Computed values

Fe₂CaSrO₅ in #5 | PBE+U | magnetization M: 0.00 μB per atom
LuB₃O₆ in #173 | DFT-PBE | magnetization M: 0.00 μB per atom
AcLaCl₆ in #147 | r2SCAN+rVV10 | magnetization M: 0.00 μB per atom
MoCoLiCl₆ in #150 | r2SCAN+U+rVV10 | magnetization M: 0.00 μB per atom
BiRh₂Hf₂As in #115 | DFT-r2SCAN | magnetization M: 0.00 μB per atom
ThYbB₄C₄ in #83 | DFT-r2SCAN | magnetization M: 0.00 μB per atom
BeKH₃ perovskite | DFT-r2SCAN | magnetization M: 0.00 μB per atom
CrNiO₃ in #161 | r2SCAN+U | magnetization M: 0.80 μB per atom
TiSm₃Sb₅ in #193 | r2SCAN+rVV10 (remark: 4f moments left out) | magnetization M: 0.00 μB per atom
PrPtSi in I41md | DFT-PBE (remark: 4f moments left out) | magnetization M: 0.00 μB per atom
RuKO₂F in #88 | r2SCANh | magnetization M: 0.00 μB per atom
CuMnO3 in Cmmm | DFT-r2SCAN | magnetization M: 0.41 μB per atom
NiBe2B2 in Pmmn | DFT-PBE | magnetization M: 0.00 μB per atom
CrNa₂F₄ in #14 | r2SCAN+U+rVV10 (remark: the magnetic order is undecided) | magnetization M: 0.57 μB per atom
Sn₂Rh₂Sc in #59 | DFT-r2SCAN | magnetization M: 0.00 μB per atom
MnZnAs in P21/m | DFT-r2SCAN | magnetization M: 0.00 μB per atom
CuLiO₂ in #12 | r2SCAN+rVV10 | magnetization M: 0.00 μB per atom
YI₂O₆Cl in #166 | r2SCANh | magnetization M: 0.00 μB per atom
Ca5Bi3Cl in P63/mcm | DFT-r2SCAN | magnetization M: 0.00 μB per atom
AlNi₂LiO₄ in #65 | r2SCAN+U | magnetization M: 0.00 μB per atom
Fe₆Si₂P in #189 | DFT-PBE | magnetization M: 1.25 μB per atom
Al₆Cu₃Ir in #156 | DFT-r2SCAN | magnetization M: 0.00 μB per atom
MnNa₂H₂O in #36 | DFT-r2SCAN | magnetization M: 0.00 μB per atom
YHg3 in P63/mmc | DFT-PBE | magnetization M: 0.00 μB per atom